At the DFT-r2SCAN level, Zr substituting for Ti in Hf3TiN4 in Pm-3m (1 in 4) (remark: doubtful: it includes the strain energy of another functional's geometry) shows a substitution energy of -0.09 eV.
According to MACE-MPA-0+D3(BJ) (machine-learned potential), carbon substituting for nitrogen in a sheet of boron nitride (BN) (1 in 16) has a substitution energy of 4.50 eV.